Task: estimate the PBEsol on rescaled r2SCAN geometries result for N trapped at a vacancy of O in RuO2 (space group P42/mnm) (N next to 3 Ru) (remark: not checked against measurements; run without spin, though r2SCAN would give the crystal moments).
Answer: interstitial N–vacancy binding energy without zero-point correction (positive = attractive) 5.30 eV and N–vacancy binding energy (relative to interstitial N, positive for attraction, with r2SCAN ZPE correction) 5.31 eV